1. Ca3Hg2, (100)-oriented film, t ≈ 8 Å, outermost Hg atoms replaced with Mg: PBEsol (remark: doubtful) N(E) within ~0.2 eV of E_F 0.736 states/eV per atom
2. B19 TiPt(100) surface, 6.9 Å thick film: r2SCAN N(E) within ~0.2 eV of E_F 1.086 states/eV per atom